First-principles data

We ran PET-OMat-S (machine-learned potential) on monoclinic PbGe2S3 (P21/m, No. 11) (remark: doubtful: it relaxed to a cell whose proportions differ from the given one's by over 8%) and found that its enthalpy of formation is -0.26 eV per atom. We ran DFT-PBEsol on monoclinic Co2Pt4Ni3 (C2/m, No. 12) and found that its enthalpy of formation is -0.04 eV per atom.